Calculated properties

| Formula | Space group | Theory | Result |
|---|---|---|---|
| Co2V2Y | I4/mmm | r2SCAN meta-GGA | shortest V–Co distance 2.32 Å; shortest Y–Co distance 3.09 Å |
| C9H10N2 | P2_1 | r²SCAN+rVV10 | calculated direct band gap 4.30 eV |
| PtSr4 | Pm-3m | r2SCAN meta-GGA | absorption cross section per unit volume of a small sphere in water from 400 to 700 nm 50 μm²/μm³; absorption cross section per unit volume of a small sphere in water from 700 to 1350 nm 6.8 μm²/μm³ |
| Cd2Na3NpSe6 | C2/m | r²SCAN+rVV10 | shortest Np–Se distance 2.77 Å; shortest Cd–Se distance 2.84 Å; shortest Na–Se distance 2.95 Å |
| Co3MnN | Pm-3m | r2SCAN meta-GGA | shortest Co–N distance 1.87 Å; shortest Mn–Co distance 2.65 Å |
| Mg5TiO4(BO3)2 | Pmc21 | r2SCAN meta-GGA | ΔHf -2.94 eV per atom |
| F5K2RbV | Immm | r²SCAN+U | EFG Vzz (Rb) 5.22 ×10²¹ V/m²; Rb quadrupolar asymmetry parameter ηQ 0.16; modulus of the rubidium nuclear quadrupole coupling e²Qq/h 16.8 MHz; highest-frequency Rb NQR line 8.46 MHz; EFG Vzz (K) -2.17 ×10²¹ V/m²; K quadrupolar asymmetry parameter ηQ 0.21 |
| La2Zn3In2 | C2/m | r2SCAN meta-GGA | free-carrier plasma frequency 3.65 eV; root-mean-square Fermi velocity 4.88 ×10⁵ m/s; figure of merit ρ0λ 19.4 ×10⁻¹⁶ Ω m²; ωp,min 3.31 eV; largest intraband plasma frequency 3.93 eV; ρλ product along the best axis 17.3 ×10⁻¹⁶ Ω m² |
| H8N4NaY | Cc | HSE06 hybrid DFT | calculated direct band gap 4.49 eV; calculated energy gap including spin-orbit interaction 4.41 eV |
| TiOF2 (titanium oxyfluoride) | C222_1 | r2SCAN meta-GGA | shortest Ti–O distance 1.79 Å; shortest Ti–F distance 1.89 Å |
| CaYIr2Ge4 | Immm | r2SCAN meta-GGA | mean atomic volume 18.9 Å^3/atom |
| AlHfY | P4/nmm | r2SCAN meta-GGA | average QTAIM charge of Y 1.50 e; average QTAIM charge of Hf 0.30 e; average QTAIM charge of Al -1.80 e |
| MoNbV3 | C2/m | r2SCAN meta-GGA | C44 50.1 GPa; C55 69.1 GPa; C66 44.9 GPa; C15 7.3 GPa; C25 -18.0 GPa; C35 6.2 GPa |
| Cu3Gd3Sb4 | I-43d | r2SCAN meta-GGA | average spin moment per Gd atom including induced moments 7 Bohr magnetons |
| BiPtScO6 | P42nm | r2SCAN meta-GGA | distance to the convex hull 65 meV atom⁻¹; E_coh 4.86 eV per atom; volumetric mass density 8.21 g cm⁻³; formation enthalpy with spin-orbit coupling -1.595 eV per atom |
| Gd2Ge2OSc2 | I4/mmm | r2SCAN meta-GGA | mean Bader atomic volume of gadolinium 20.5 Å3; mean Bader atomic volume of scandium 10.9 Å3; mean Bader atomic volume of germanium 33.0 Å3; mean Bader atomic volume of oxygen 12.1 Å3 |
| BaMgO8Si2Sr2 | P-3m1 | GW (G0W0 from r²SCAN) | calculated direct band gap 8.04 eV; quasi-particle pole strength at the valence band top 0.79; quasi-particle pole strength at the conduction band bottom 0.86; calculated energy gap including spin-orbit interaction 7.85 eV; calculated direct band gap with SOC 8.04 eV |
| CLa4O3 | P2/c | r2SCAN meta-GGA | real part of the dielectric function at 633 nm 0.45; ε″(633 nm) 3.8 |
| Pd6Cu5Zn | Cmmm | r2SCAN meta-GGA | free-carrier plasma frequency 5.74 eV; root-mean-square Fermi velocity 8.71 ×10⁵ m/s; figure of merit ρ0λ 13.2 ×10⁻¹⁶ Ω m²; ωp,min 5.70 eV; largest intraband plasma frequency 5.78 eV; ρλ product along the best axis 12.9 ×10⁻¹⁶ Ω m² |
| EuGa2O12Se4 | P2/m | r2SCAN meta-GGA | Ga 4p electron count per atom (filled states) 0.7; DOS-weighted average of E − E_VBM over occupied Ga 4p states -8.50 eV; Se 4p electron count per atom (filled states) 2.1; DOS-weighted average of E − E_VBM over occupied Se 4p states -8.66 eV; O 2p electron count per atom (filled states) 4.7; DOS-weighted average of E − E_VBM over occupied O 2p states -6.55 eV |
| GaIrMg | P-6m2 | r2SCAN meta-GGA | modulus of the gallium nuclear quadrupole coupling e²Qq/h 68.3 MHz; highest-frequency Ga NQR line 34.2 MHz |
| CaMg8Ni4 | I4/mmm | r2SCAN meta-GGA | real part of the dielectric function at 633 nm -3.3; ε″(633 nm) 17 |
| NiO3V | P-1 | r²SCAN+U | mean atomic volume 9.8 Å^3/atom |
| CeF4Li | I4_1/a | r²SCAN+U shifted to the HSE06 gap | refractive index at 589 nm (E ⊥ c) 1.48; refractive index along the c axis at 589 nm 1.51 |